| formula | space group | case | functional | remark | result | expt. |
|---|---|---|---|---|---|---|
| trigonal ordered AlP₀.₅As₀.₅ | #156 | - | mBJ | - | computed largest spacing between adjacent energy levels near the Fermi level 2.307 eV; computed electronic gap between occupied and empty levels 2.307 eV | - |
| cubic Y₃TlZnAs₄ | #215 | - | DFT (PBE) | - | hole conductivity effective mass (directional harmonic mean) 0.779 m₀ | - |
| MoSe₂ (molybdenum diselenide) | - | vanadium incorporated on the molybdenum sublattice in a sheet, 14.3% V | DFT (r2SCAN) | - | IP 5.56 eV | - |
| MgCdZn2O4 | P3m1 | (11-20) surface, 6.7 Å film | HSE06@PBE | - | IP 7.13 eV | - |
| rock-salt magnesia | - | - | DFT (PBE) | - | longitudinal wave velocity of the polycrystalline aggregate 9.456 km s⁻¹; polycrystalline transverse sound velocity 5.859 km s⁻¹; elastic Debye temperature θ_D 905.8 K | longitudinal speed of sound = 9.57 km/s, transverse speed of sound = 5.76 km/s (293 K), Debye temperature = 950 K (calorimetric, from low-temperature heat capacity) |
| MoPt2-type VNi₂ | - | (1 0 0) face, 5.0 Å film | DFT (PBE) | - | WF 4.03 eV | - |
| tetragonal TiVO₄ | #113 | (1 0 0) face, 4.6 Å film | DFT (r2SCAN) | - | net magnetic moment μ 0.17 μ_B/atom | - |
| TiSe | Pnma | (001) surface, 9.3 Å film | DFT (PBEsol) | - | average nearest-neighbour interatomic distance 2.496 Å; vertical distance between the film's topmost and bottommost nuclei 8.243 Å; shortest interatomic distance d_min 2.446 Å | - |
| monoclinic Ni₃Al₄ | #12 | - | MEAM (force field) | doubtful: it relaxed to a cell whose proportions differ from the given one's by over 8% | frequency of the lowest Γ-point optical mode (negative values denote imaginary frequencies) 146.1 cm⁻¹ | - |
| tetragonal LaOI (lanthanum oxyiodide) | #129 | 2D slab, 2 layers | HSE06@PBE | - | electron affinity χ 1.87 eV | - |
| hexagonal Ca₄Sb₂Se | #187 | (11-20) face, 5.0 Å film | hybrid DFT (HSE06) | - | IP 3.37 eV | - |
| tetragonal scheelite BiVO4 | I41/a | (001) surface, 5.8 Å film | PET-OMat-S (machine-learned potential) | - | γ_surf 0.29 J/m² | - |